DFT results

Calculations on LiBaScS3 (space group Cmcm) with DD-r²SCANH with spin-orbit coupling yield a calculated band gap E_g of 2.9 eV.